Simulation summary

PBEsol run on H-capped (001) face of silicon with 2×1 periodicity, band of the Si-H stretch of SiH bonded to two Si (one mode per cell) at the reacting site after the step H* + H* → H2(g) (with both atoms from the first of two neighbouring top atoms that aren't dimerised (SiH-H and SiH-H); each site atom also has an outer H), supercell cross-section 2.4 nm² (remark: not checked against measurements; the product may have lower forms) finished: integrated IR absorption intensity per cell, polarised along the surface normal = 11 km/mol
rev-vdW-DF2 run on amorphous SiO2 with 4.1 OH per nm², band of the bend of OH bonded to Si (mixed with the Si-O stretch of OH bonded to Si; one mode per cell) at the reacting site before the step O-H* + (O)2HfCl2* → (O)3HfCl* + HCl (earlier: HfCl4 binds at O-H and loses Cl as HCl, then the grafted group loses Cl as HCl to another O-H), 1.5 nm² cell (remark: not checked against measurements; one small patch, and a learned potential made the glass) finished: integrated IR absorption intensity per cell, polarised along the surface normal = 21 km/mol
rev-vdW-DF2 run on (0001)-oriented β-Si3N4 with 6.0 NH2 and 6.0 NH surface species per nm², band of the symmetric N-H stretch of weakly hydrogen-bonded NH2 bonded to Si (7 modes per cell) at the reacting site before the step N-H* + MoCl5 → N-MoCl4* + HCl, supercell cross-section 1.5 nm² (remark: not checked against measurements) finished: integrated IR absorption intensity per cell, polarised along the surface normal = 0.2 km/mol